Simulation summary

According to r2SCAN+U and HSE06, ordered Sr0.25Ca0.75VO3 (#6) (remark: signs depend on the cell's orientation) has a piezoelectric stress coefficient (e31) of 1.48 C/m², a piezoelectric stress coefficient (e32) of -0.33 C/m², a piezoelectric stress coefficient (e33) of 0.40 C/m² and a piezoelectric stress coefficient (e35) of -0.17 C/m². According to r2SCAN and r2SCAN+rVV10, BaErCuSe3 (Cmcm) has a static dielectric constant of 14.3. According to r2SCAN + SOC, LuCuS2 (P3m1) has a undoped conductivity over relaxation time (a, 900 K) of 0.00087 ×10¹⁸ per Ω m s and a undoped conductivity over relaxation time (c, 900 K) of 0.00034 ×10¹⁸ per Ω m s. According to HSE06 + SOC, holes in LiO4Rb2V (#36) (remark: The holes are so heavy that they may hop rather than move in bands, which the calculation assumes) has a Seebeck coefficient at 600 K (doping 1e+18 per cm³) of 802 μV/K, a Seebeck coefficient at 600 K (doping 1e+19 per cm³) of 603 μV/K, a Seebeck coefficient at 600 K (doping 1e+20 per cm³) of 405 μV/K and a Seebeck coefficient at 600 K (doping 1e+21 per cm³) of 207 μV/K.